At the r2SCAN meta-GGA level, VAu5 (C2/m) shows a crystallographic density Dx of 16.66 g/cm^3, a formation energy with respect to competing phases of 44 meV atom⁻¹, a cohesive energy Ec of 3.68 eV atom⁻¹ and a total density of states (TDOS) at EF of 0.42 per eV per atom.